Computed values

Ti2CoNi2Si4 (P3m1), (11-20) surface, 3.8 Å film
functional: BEEF-vdW
density of states N(E) averaged over approximately EF ± 0.2 eV: 0.769 states/eV per atom

(101̄0) NiAl₆ surface (R3̄, #148), thickness t = 10.5 Å
functional: HSE06
density of states N(E) averaged over approximately EF ± 0.2 eV: 0.320 states/eV per atom

LuPd2Si (Pnma), (100) surface, 3.6 Å film
functional: r2SCAN
density of states N(E) averaged over approximately EF ± 0.2 eV: 0.602 states/eV per atom

(110) TiAu₃Zn₂ surface (P4/mmm, #123), thickness t = 10.8 Å
functional: PBEsol
density of states N(E) averaged over approximately EF ± 0.2 eV: 0.589 states/eV per atom
highest spin magnetic moment among all atomic sites: 0.878 μB